Calculated properties

With PBE0-D3(BJ) on r2SCAN+rVV10 geometries, we obtain for one Ne atom in ZrSiO₄ glass (guest in the most stable position of one cell, its centre 2.52 Å from the nearest atom of the empty glass, nearest guest–host pair Ne–O at 2.59 Å) (remark: not checked against measurements; a learned potential made the glass) an insertion energy (from the gas phase, negative when bound) of 0.10 eV.
Calculations on Rh_Si in Ni₂Si (space group Pnma) with RPBE on r2SCAN geometries (remark: not checked against measurements) yield a dissolution energy of Rh with elemental bulk Rh and Si as reference states of 2.06 eV.
Calculations on Rh_V in VN (space group P6̄m2) (element-rich limits at μi = μi(pure element) or where a vacancy formation energy reaches zero, other compounds neglected) with PBEsol on r2SCAN geometries (remark: not checked against measurements) yield a Rh impurity formation energy in the V-rich limit, referenced to bulk Rh of 4.51 eV and a Rh impurity formation energy in the N-rich limit, referenced to bulk Rh of 1.75 eV.
With optB86b-vdW on r2SCAN geometries, we obtain for Pdᵢ in Hf (space group P6₃/mmc) (remark: not checked against measurements) a heat of solution of Pd from bulk palladium of 1.78 eV.
With r2SCAN, we obtain for In on Nb's site in NbSi2 (space group P6222) (remark: not checked against measurements) a dissolution energy of In with elemental bulk In and Nb as reference states of 4.88 eV.
Calculations on the bound B–vacancy pair, with the vacancy on the Au site, in AuAl₂ (space group Fm3̄m) (B coordination: 8 Al, incl. E_f(V_Au) vs. elemental Au, B source: B₂H₆, H₂ released) with r2SCAN (remark: not checked against measurements) yield an E_sol (no ZPE) of 2.15 eV and a zero-point-corrected energy of solution ΔE_sol of 1.77 eV.
With PBEsol on r2SCAN geometries, we obtain for Mn_N in TaN (space group P6̄2m) (remark: not checked against measurements; may not be converged with the cell's size) a defect formation energy of dissolved Mn, chemical potentials set by bulk Mn and N₂ of 6.90 eV.
With PBEsol on r2SCAN geometries, we obtain for an excess Mo atom in non-crystalline As₂Se₃ (charge q = +4, EF − E_VBM = Eg/2, mean of the per-cell minimum-energy sites) (remark: not checked against measurements; a learned potential made the glass; the guest binds to a flaw of the glass in some cells) a heat of solution relative to bulk Mo of 1.90 eV and a solution energy relative to a free molybdenum atom of -5.22 eV.
Calculations on Cl trapped at a vacancy of Nb in NbC (space group Fm-3m) (Cl next to 5 Nb and 9 C, host C displaced off the lattice sites, including the vacancy's formation, Cl taken from HCl with release of H2, removed Nb referred to the pure element) with PBEsol on rescaled r2SCAN geometries (remark: not checked against measurements; the defect's cell may have distorted, which slightly raises its energy) yield an E_sol (no ZPE) of 7.15 eV and an impurity solution energy after r2SCAN zero-point correction of 7.16 eV.
With optB86b-vdW on r2SCAN geometries, we obtain for Irᵢ in ZrB₂ (space group P6/mmm) (remark: not checked against measurements; may not be converged with the cell's size; it pushes an atom of B off its site) a heat of solution of Ir from bulk iridium of 7.72 eV.
Calculations on Fe_Ti in TiB₂ (space group P6/mmm) (element-rich limits at μi = μi(pure element) or where a vacancy formation energy reaches zero, other compounds neglected) with r2SCAN (remark: not checked against measurements; may not be converged with the cell's size) yield a Fe impurity formation energy in the Ti-rich limit, referenced to bulk Fe of 3.74 eV and a Fe impurity formation energy in the B-rich limit, referenced to bulk Fe of 0.38 eV.
Calculations on Ir_W in W₂C (space group P3̄1m) with RPBE on r2SCAN geometries (remark: not checked against measurements) yield a dissolution energy of Ir with elemental bulk Ir and W as reference states of 1.12 eV.
With PBEsol on r2SCAN geometries, we obtain for Li_Pd in Pd₂Si (space group P6̄2m) (most favorable crystallographically distinct site) (remark: not checked against measurements) a dissolution energy of Li with elemental bulk Li and Pd as reference states of 0.03 eV.
Calculations on an excess Pd atom in non-crystalline Ti₄₇N₃₃O₂₀ (relaxed from the largest voids, site-averaged) with PBEsol on r2SCAN geometries (remark: not checked against measurements; a learned potential made the glass) yield a heat of solution relative to bulk Pd of 1.11 eV.
Calculations on an excess W atom in non-crystalline Al₃O₃N (charge q = +3, EF − E_VBM = Eg/2, mean of the per-cell minimum-energy sites) with DD-PBE0 on r2SCAN geometries (remark: not checked against measurements; a learned potential made the glass) yield a solution energy relative to a free tungsten atom of -4.50 eV.
With PBEsol on r2SCAN geometries, we obtain for an excess Ta atom in non-crystalline Si₃N₄ (charge state q = 0, lowest-energy site per supercell, averaged over supercells) (remark: not checked against measurements; a learned potential made the glass; the guest binds to a flaw of the glass in some cells; charge or spin leaves the guest in some cells; this method may prefer other sites) a heat of solution relative to bulk Ta of 1.47 eV and a solution energy relative to a free tantalum atom of -7.46 eV.
Calculations on the bound P–vacancy pair, with the vacancy on the Pt site, in PtAl₂ (space group Fm3̄m) (P coordination: 8 Al, incl. E_f(V_Pt) vs. elemental Pt, P source: PH₃, H₂ released) with r2SCAN+rVV10 on rescaled r2SCAN geometries (remark: not checked against measurements) yield an E_sol (no ZPE) of 1.00 eV and an impurity solution energy after r2SCAN zero-point correction of 0.81 eV.
With RPBE on r2SCAN geometries, we obtain for Sn_C in Mo₂C (space group Pbcn) (element-rich limits at μi = μi(pure element) or where a vacancy formation energy reaches zero, other compounds neglected) (remark: not checked against measurements) a Sn impurity formation energy in the Mo-rich limit, referenced to bulk Sn of 6.86 eV and a Sn impurity formation energy in the C-rich limit, referenced to bulk Sn of 7.41 eV.
Calculations on the bound Cl–vacancy pair, with the vacancy on the C site, in TiC (space group Fm3̄m) (Cl with 6 Ti and 12 C neighbors, incl. vacancy formation, μ_Cl from HCl with H₂ released, μ_C from pure C) with r2SCAN+rVV10 on rescaled r2SCAN geometries (remark: not checked against measurements) yield an E_sol (no ZPE) of 1.19 eV and an impurity solution energy after r2SCAN zero-point correction of 1.21 eV.
Calculations on an excess Hf atom in non-crystalline Ti₄₂Si₈N₅₀ (relaxed from the largest voids, site-averaged) with r2SCAN (remark: not checked against measurements; a learned potential made the glass; the glass settled further at some sites) yield a heat of solution relative to bulk Hf of -1.42 eV.
With PBEsol on rescaled r2SCAN geometries, we obtain for Nᵢ in Re (space group P6₃/mmc) (ground-state site, N–Re coordination number 6, nitrogen uptake from NH₃ with H₂ evolution) (remark: the same calculation in r2SCAN missed its lab check on heats of solution) an E_sol (no ZPE) of 1.21 eV and an impurity solution energy after r2SCAN zero-point correction of 0.81 eV.